According to GFN1-xTB (tight binding), NbTi3C2N2 (space group No. 99) has a volume of 9.1 Å^3/atom.

At the GGA-PBEsol level, CoMoCu (space group P4/nmm) shows a formation enthalpy of 0.15 eV/atom.

At the PBEsol+D3(BJ) level, Hg2Cs2Br2I3Cl (space group No. 6) (remark: doubtful: it includes the strain energy of another functional's geometry) shows a formation enthalpy of -1.20 eV/atom.

According to PET-OMAD-S (machine-learned potential), GaPd2AlSr (space group No. 119) has a formation enthalpy of -0.68 eV/atom.